According to r2SCAN meta-GGA, pyrite-type ZnSe2 has a 3d-projected electron count per Zn site in the occupied bands of 10, a normalized first moment of the occupied Zn 3d projected density of states about the VBM of -7.12 eV, a 4p-projected electron count per Se site in the occupied bands of 4.6 and a normalized first moment of the occupied Se 4p projected density of states about the VBM of -3.51 eV.
At the r2SCAN+rVV10 level, orthorhombic HfSnTe3 (space group Pnma, orthorhombic) shows a 5p-projected electron count per Te site in the occupied bands of 4.4 and a normalized first moment of the occupied Te 5p projected density of states about the VBM of -2.63 eV.
At the r2SCAN meta-GGA level, rhombohedral ZrTi4S8 (space group R-3m, rhombohedral) shows a 4d-projected electron count per Zr site in the occupied bands of 2.8, a 3d-projected electron count per Ti site in the occupied bands of 2.7, an occupied Ti 3d band centre relative to E_F of -3.36 eV, a 3p-projected electron count per S site in the occupied bands of 4.6 and an occupied S 3p band centre relative to E_F of -4.14 eV.
According to r2SCAN+rVV10, beta-CuAlCl4 has a 3d-projected electron count per Cu site in the occupied bands of 9.9, a normalized first moment of the occupied Cu 3d projected density of states about the VBM of -0.39 eV, a 3p-projected electron count per Al site in the occupied bands of 1.5, a 3p-projected electron count per Cl site in the occupied bands of 5.5 and a normalized first moment of the occupied Cl 3p projected density of states about the VBM of -4.12 eV.
At the r2SCAN meta-GGA level, orthorhombic LaNi6In6 (space group Immm, orthorhombic) shows a 5d-projected electron count per La site in the occupied bands of 2.6, an occupied La 5d band centre relative to E_F of -2.71 eV, a 4f-projected electron count per La site in the occupied bands of 0.2, an occupied La 4f band centre relative to E_F of -1.70 eV, a 3d-projected electron count per Ni site in the occupied bands of 8.9 and an occupied Ni 3d band centre relative to E_F of -1.67 eV.
At the r2SCAN meta-GGA level, Ag6PbCl8 (space group R-3) shows a 4d-projected electron count per Ag site in the occupied bands of 9.9, a normalized first moment of the occupied Ag 4d projected density of states about the VBM of -2.02 eV, a 6s-projected electron count per Pb site in the occupied bands of 2.0, a normalized first moment of the occupied Pb 6s projected density of states about the VBM of -7.06 eV, a 6p-projected electron count per Pb site in the occupied bands of 1.2 and a 3p-projected electron count per Cl site in the occupied bands of 5.6.
At the r2SCAN meta-GGA level, LiVO2(IO3)2 (space group P21/c) shows a 3d-projected electron count per V site in the occupied bands of 2.9, a normalized first moment of the occupied V 3d projected density of states about the VBM of -2.94 eV, a 5p-projected electron count per I site in the occupied bands of 2.2, a normalized first moment of the occupied I 5p projected density of states about the VBM of -5.08 eV, a 2p-projected electron count per O site in the occupied bands of 4.9 and a normalized first moment of the occupied O 2p projected density of states about the VBM of -2.27 eV.
At the r2SCAN+rVV10 level, monoclinic Sr2SbO2Te2 (space group C2/m, monoclinic) shows a 5s-projected electron count per Sb site in the occupied bands of 1.6, an occupied Sb 5s band centre relative to E_F of -8.54 eV, a 5p-projected electron count per Sb site in the occupied bands of 2.1, an occupied Sb 5p band centre relative to E_F of -4.89 eV, a 2p-projected electron count per O site in the occupied bands of 5.2 and an occupied O 2p band centre relative to E_F of -3.15 eV.
At the r2SCAN+rVV10 level, triclinic Cs(C2HO4)(C2H2O4)·2H2O (space group P-1, triclinic) shows a 2p-projected electron count per O site in the occupied bands of 4.8 and a normalized first moment of the occupied O 2p projected density of states about the VBM of -3.60 eV.
At the r2SCAN meta-GGA level, Sc6AuAs2Se3 (space group C2/m) shows a 4p-projected electron count per As site in the occupied bands of 4.1, an occupied As 4p band centre relative to E_F of -3.31 eV, a 4p-projected electron count per Se site in the occupied bands of 4.8 and an occupied Se 4p band centre relative to E_F of -4.74 eV.
At the r2SCAN+rVV10 level, monoclinic BaBiSb (space group P2_1/m, monoclinic) shows a 5s-projected electron count per Sb site in the occupied bands of 1.8, an occupied Sb 5s band centre relative to E_F of -9.42 eV, a 5p-projected electron count per Sb site in the occupied bands of 3.9 and an occupied Sb 5p band centre relative to E_F of -2.76 eV.
According to r2SCAN+U, trigonal NaInUCl6 (space group P-31c, trigonal) has a 5s-projected electron count per In site in the occupied bands of 1.9, a normalized first moment of the occupied In 5s projected density of states about the VBM of -2.05 eV, a 5p-projected electron count per In site in the occupied bands of 0.6, a 6d-projected electron count per U site in the occupied bands of 2.1, a 5f-projected electron count per U site in the occupied bands of 2.7 and a normalized first moment of the occupied U 5f projected density of states about the VBM of -1.14 eV.